{"formula": "La₃Rh₇As₄", "sg": "C2/m", "case": "(112) surface plane", "xc": "DFT-r2SCAN", "CH₃ adsorption energy (r2SCAN) [eV]": 0.14}
{"formula": "KCuZrSe₃", "sg": "Cmcm", "xc": "DFT-r2SCAN", "volume [Å^3/atom]": 24.3}